Computed values

- amorphous SiO2 after drying, with 1.4 free OH/nm² and exposed, strained Si centers, C atom (in C5H5; bonded to H and 2 C; one of 4 alike) of reacted MgCp2 (split into C5H5Mg (on O) and C5H5 (on Si)), coverage 0.69 per nm²: r2SCAN on r2SCAN+rVV10 geometries (remark: one small patch, and a learned potential made the glass; the surface is metastable, as it has a lower form; other products may be lower) Bader charge of C (ground state) -0.17 e, Bader charge of C (with the core hole, counting its charge) -1.21 e, adsorbate's gain of Bader electrons with the core hole (which overstates the charge transfer) 0.12, range of the initial-state C 1s shifts over the like atoms (highest less lowest) 0.20 eV
- adsorbate-free Ru(0001), C atom (in C8H10O2Ru; bonded to O and Ru, and to 3 Ru of the surface; one of 2 alike) of the adsorbed product of the step Ru(dmbd)(CO)3 → Ru(dmbd)(CO)2* + CO* (dmbd = 2,3-dimethylbutadiene), coverage 0.99 per nm²: r2SCAN on r2SCAN+rVV10 geometries (remark: the product may have lower forms) Bader charge of C (ground state) 0.50 e, Bader charge of C (with the core hole, counting its charge) -0.19 e, adsorbate's gain of Bader electrons with the core hole (which overstates the charge transfer) 1.08, range of the initial-state C 1s shifts over the like atoms (highest less lowest) 0.10 eV
- a-HfO2 with OH coverage of 6.7 nm⁻², C atom (bonded to O and 2 C; one of 2 alike) of intact adsorbed acetylacetone (enol), coverage 0.84 per nm²: r2SCAN on r2SCAN+rVV10 geometries (remark: one small patch, and a learned potential made the glass) Bader charge of C (ground state) 0.80 e